First-principles data

Within harmonic transition-state theory on RPBE//rev-vdW-DF2, the reaction HCN* → CH* + N* on Al/Co-terminated CoAl(110) is found to have a log10 of the forward rate constant in s⁻¹ at 200 °C of -3.6, a log10 of the forward rate constant in s⁻¹ at 300 °C of -0.7, a log10 of the forward rate constant in s⁻¹ at 400 °C of 1.4, a log10 of the reverse rate constant in s⁻¹ at 300 °C, per site at unit coverages of 0.0 and a reactive sticking coefficient at 300 °C (log10) of -5.2.

Within HSE06-D3(BJ)//r2SCAN+rVV10, the reaction C5H7O2* + H2 → Hacac + H* at a full inhibitor layer of acetylacetone (enol) (bound by Hacac + OH* → C5H7O2* + H2O; 2.8 per nm²) on Cu2O(100) with 5.6 bridging OH per nm² (a model of copper's native oxide) (1.43 nm² cell) (remark: r2SCAN+rVV10 missed its lab check on layers' densities and losses) is found to have an adsorbed-product state energy with respect to the isolated reactants of -0.15 eV, a net reaction energy with reactants and products at infinite separation of 0.48 eV and an energy of desorption of the volatile product of 0.63 eV.

A Ga atom (bonded to 5 O; 3.59 Å from the defect) at an O vacancy holding one H (charge -1; as H on metal; the missing O was bonded to 1 In and 2 Ga; nearest metals Ga at 1.6 Å, Ga at 2.2 Å, In at 2.5 Å, Ga at 2.7 Å and Ga at 3.5 Å) in amorphous In-Ga-Zn-O (In:Ga:Zn = 2:3:1) was studied in HSE06 on r2SCAN geometries (remark: such values missed their lab check; a learned potential made the glass; it may ionize in a larger cell; metals trap two of the electrons, and in HSE06 such forms are almost never as stable as charge +1), where its ⁷¹Ga C_Q equals -21.6 MHz.

Interstitial F in InGaZnO4 (P2/m) (with its cations ordered, net spin 1 μB at charge 0 and 0 μB at charge -1) was studied in DD-r2SCAN (remark: the carrier changes its orbital on the way; one vibration describes it poorly; from an extrapolated curve; such barriers missed their lab check, and real ones can be far lower), where its classical barrier to hole trapping by the defect in charge state -1, from configuration-coordinate curves equals 0.00 eV.

Within r2SCAN, tetragonal (P42/nmc) HfO₂ co-doped with Gd on 6.25% and Si on 3.12% of the cation sites, with compensating vacancies on 1.56% of the O sites (stress-free, Hf₂₉Gd₂SiO₆₃ SQS supercell, one configuration) (remark: the same calculation in r2SCAN+rVV10 missed its lab check; the tetragonal cell is distorted, and is tetragonal only on average) is found to have a relative energy with respect to the ferroelectric Pca2_1 phase of -9.9 meV per formula unit.

Within r2SCAN, Si on As's site at the Ga core of the 30° Shockley partial in GaAs (F-43m) (Burgers vector 1/6⟨112⟩, line along ⟨110⟩, glide plane (111), core structure: glide set, with its core atoms paired along the line, one defect per 16.0 Å of line) is found to have a nearest-neighbor distance of Si in bulk, q = -1 of 2.37 Å and a Lowdin charge of Si, bulk defect in charge state -1 of -0.07 e.

The removal of one surface atom as RuCl4(g) on Cl/RuAl(110) with 16.0 Cl atoms nm⁻² adsorbed on the originally clean surface (surface area of 1.00 nm² per cell) was studied in rev-vdW-DF2//r2SCAN+rVV10 (remark: not checked against measurements; a rebuilt layer, which a real surface needn't reach; an upper bound; its electronic state is in doubt; r2SCAN+rVV10's magnetism here may be an artefact), where its removal energy at the easiest site found, with any ligands taken from the surface equals 4.67 eV.

Within r2SCAN+rVV10, the band of the O-H stretch of hydrogen-bonded OH bonded to Si (the higher in wavenumber of 2 such; 2 modes per cell) at the reacting site after the step O-SiHCl2* + H2O → O-SiHCl(OH)* + HCl (earlier: SiHCl3 binds at O-H and loses Cl as HCl) on amorphous SiO₂ surface model (OH coverage = 4.1 nm⁻²) (in-plane cell area of 1.5 nm²) (remark: such values missed their lab check in r2SCAN+rVV10; one small patch, and a learned potential made the glass; the product may have lower forms) is found to have an intensity-weighted ⟨ν̃_harm⟩ of 3474 cm^-1 and a harmonic frequency with H replaced by D of 2532 cm^-1.

An O atom (bonded to 1 Ti at 1.90 Å and 2 Hf at 2.02 to 2.04 Å; 1.8 Å into the monoclinic HfO2(001) from the electrode's outer plane) in a stack of Ti₃AlC(001)/monoclinic HfO₂(001)/Ti₃AlC(001) was studied in LAK ΔSCF on r2SCAN geometries (remark: atoms' shifts narrowly missed their lab check; one small model of the interface; the stack's own moments are left out; the shift's zero is unsure by a few tenths of an eV), where its core-level shift (CLS) of O 1s from its mean binding energy in (001)-oriented monoclinic HfO₂ between 3 and 5.5 Å from the metal equals -0.79 eV.

Within harmonic transition-state theory on r2SCAN+rVV10//rev-vdW-DF2, the step in which adsorbed NH₃ and adsorbed I react to give adsorbed NH₂ and adsorbed HI on Ir(111) (remark: the same calculation in rev-vdW-DF2 missed its lab check on barriers; no saddle, and the path may rise further) is found to have a log10(kf/s⁻¹) at 200 °C, per site at unit coverages of -15.7, a log10(kf/s⁻¹) at 300 °C, per site at unit coverages of -10.5, a log10(kf/s⁻¹) at 400 °C, per site at unit coverages of -6.8 and a log10 of the reverse rate constant in s⁻¹ at 300 °C, per site at unit coverages of 8.1.

one Ga atom on free-standing graphene with a divacancy whose 4 rim atoms each carry one H (where it lands) was studied in r2SCAN+rVV10 (remark: this method missed its lab check), where its vertical distance from the sheet midplane equals 2.05 Å.

Within ωB97X-D3(BJ), gaseous WFCl (name: chlorofluorotungsten) (remark: a ground state's spin is unsure) is found to have a W–F distance of 1.840 Å, a W–Cl distance of 2.211 Å and a Cl–W–F valence angle of 179 °.

Within HSE06, Zr on Ge's site in cristobalite-like GeSe2 (I-42d) is found to have a nearest-neighbour distance dNN of Zr (neighbour: Se), charge 0 of 2.54 Å, a Zr off-site displacement, q = 0 of 0.02 Å, a nearest-neighbour distance dNN of Zr (neighbour: Se), charge -2 of 2.57 Å and a Zr off-site displacement, q = -2 of 0.44 Å.

cerium-doped ZrO₂, antipolar orthorhombic phase (Pbca), dopant concentration 6.25% of cation sites (-1% biaxial strain relative to the polar phase's (111) plane, lowest-energy orientation for this phase, one Zr₃₀Ce₂O₆₄ SQS cell) was studied in HSE06 on r2SCAN+rVV10 geometries (remark: not checked against measurements), where its offset of the highest occupied level from that of the polar Pca2_1 film, aligned at the anions equals -0.13 eV and its E_CBM − E_CBM(polar Pca21 film), aligned at the anions equals 0.04 eV.

the gas-phase reaction GaH2(OtBu) → GaH2(OH) + Me2C=CH2 was studied in CCSD(T)//PBE0-D3(BJ) (remark: not checked against measurements), where its reaction enthalpy ΔHr at T = 298 K equals 57.0 kJ/mol.

Within r2SCAN, Cl on O's site in amorphous In-Zn oxide (In:Zn = 5:1) (at an O site originally bonded to In at 2.09 Å, In at 2.10 Å, In at 2.16 Å, Fermi level at the conduction band minimum, against ½Cl2 and ½O2) (remark: a learned potential made the glass; not checked against measurements; one site in one model; may include the glass's own relaxation; includes a lasting rearrangement of the glass) is found to have a ΔEf (charge +1) of 0.91 eV.